CaCr2O4 [Fd-3m], u: 5.6, double counting: following, kelvin: 600 / PBEsol+DMFT at 600 K with U = 5.6 eV / magnetic ions' share of the states at the poorer edge of the gap by DMFT, taken as 0 if there is no gap or a wide band sets it 82 %
La2MnO4 [Cmce, orthorhombic], double counting: following, kelvin: 600 / PBEsol+DMFT at 600 K / magnetic ions' share of the states at the poorer edge of the gap by DMFT, taken as 0 if there is no gap or a wide band sets it 1 %
NaMn2AsS [P4mm, tetragonal], double counting: following, kelvin: 600 / PBEsol+DMFT at 600 K / magnetic ions' share of the states at the poorer edge of the gap by DMFT, taken as 0 if there is no gap or a wide band sets it 35 %
Li3NiCr2O6 [P-1, triclinic] / PBEsol+DMFT at 600 K / magnetic ions' share of the states at the poorer edge of the gap by DMFT, taken as 0 if there is no gap or a wide band sets it 57 % / mean lasting moment of the Cr atoms by DMFT 2.9 μB
Rh3Te2 [Cmcm, orthorhombic], double counting: fixed, kelvin: 600 / PBEsol+DMFT at 600 K with a fixed double counting / magnetic ions' share of the states at the poorer edge of the gap by DMFT, taken as 0 if there is no gap or a wide band sets it 0.0 %
O3-NaCrO2 [R-3m], double counting: following, kelvin: 600 / PBEsol+DMFT at 600 K / magnetic ions' share of the states at the poorer edge of the gap by DMFT, taken as 0 if there is no gap or a wide band sets it 80 % / mean lasting moment of the Cr atoms by DMFT 2.9 μB
MoMn2FeAs2 [P-4m2], double counting: fixed, kelvin: 600 / PBEsol+DMFT at 600 K with a fixed double counting / magnetic ions' share of the states at the poorer edge of the gap by DMFT, taken as 0 if there is no gap or a wide band sets it 0.0 %
MoMnSi [Cmcm, orthorhombic], double counting: fixed, kelvin: 600 / PBEsol+DMFT at 600 K with a fixed double counting / magnetic ions' share of the states at the poorer edge of the gap by DMFT, taken as 0 if there is no gap or a wide band sets it 0.0 % / mean lasting moment of the Mn atoms by DMFT 1.0 μB
NaFeO2 (sodium ferrite) [I-42d, tetragonal], double counting: following, kelvin: 600 / PBEsol+DMFT at 600 K / magnetic ions' share of the states at the poorer edge of the gap by DMFT, taken as 0 if there is no gap or a wide band sets it 49 %
SrCrO3 (strontium chromite) [P4/mmm, tetragonal], double counting: following, kelvin: 600 / PBEsol+DMFT at 600 K / magnetic ions' share of the states at the poorer edge of the gap by DMFT, taken as 0 if there is no gap or a wide band sets it 0.0 %
La2Ni17 [R-3m, rhombohedral], double counting: fixed, kelvin: 600 / PBEsol+DMFT at 600 K with a fixed double counting / magnetic ions' share of the states at the poorer edge of the gap by DMFT, taken as 0 if there is no gap or a wide band sets it 0.0 %
CrRh [P63/mmc, hexagonal], kelvin: 600 / PBEsol+DMFT at 600 K / magnetic ions' share of the states at the poorer edge of the gap by DMFT, taken as 0 if there is no gap or a wide band sets it 0.0 %
VCoNi5 [Cm, monoclinic], double counting: fixed, kelvin: 600 / PBEsol+DMFT at 600 K with a fixed double counting / magnetic ions' share of the states at the poorer edge of the gap by DMFT, taken as 0 if there is no gap or a wide band sets it 0.0 %
ilmenite-type cobalt titanium trioxide / PBEsol+DMFT at 600 K / magnetic ions' share of the states at the poorer edge of the gap by DMFT, taken as 0 if there is no gap or a wide band sets it 2 % / mean lasting moment of the Co atoms by DMFT 2.9 μB
ScFe4P2 [P42/mnm, tetragonal], double counting: fixed, kelvin: 600 / PBEsol+DMFT at 600 K with a fixed double counting / magnetic ions' share of the states at the poorer edge of the gap by DMFT, taken as 0 if there is no gap or a wide band sets it 0.0 %
TaMnGe [P-62m, hexagonal], double counting: fixed, kelvin: 600 / PBEsol+DMFT at 600 K with a fixed double counting / magnetic ions' share of the states at the poorer edge of the gap by DMFT, taken as 0 if there is no gap or a wide band sets it 0.0 % / mean lasting moment of the Mn atoms by DMFT 1.8 μB